film of HfB2 on ZnTe(110) by r2SCAN → energy per unit interface area 1.97 J/m^2